Computed values

kinetic Monte Carlo on PET-MAD (a learned potential) run on oxygen on Ir(111), after 300 L of O2 at 250 K finished: O coverage = 0.67 ML